Au4 Cs12 Rb3 [Im-3m] | DFT-r2SCAN | lowest of the three principal plasma energies 1.29 eV | plasma frequency anisotropy ω_p,mid/ω_p,max along the principal axes 1 | planar-surface α_s 63 % | visible light transmission (VLT) at 10 nm film thickness 88 % | −Re(ε)/Im(ε) at a wavelength of 633 nm 0.70 | reflectance (633 nm) 38 %